compound; functional; remark; thermochemical threshold energy at 0 K [eV]
gas-phase dissociative ionization e⁻ + MnCp(CO)(N2) → MnCp(N2)⁺ + CO + 2 e⁻; PBE0-D3(BJ)//ωB97X-D3(BJ); "not checked against measurements; a ground state's spin is unsure"; 6.86
gas-phase ion-pair formation e⁻ + Ti(NMe2)3(OSiH3) → Ti(NMe2)3⁺ + SiH3O⁻ + e⁻; ωB97M-V//ωB97X-D3(BJ); not checked against measurements; 7.83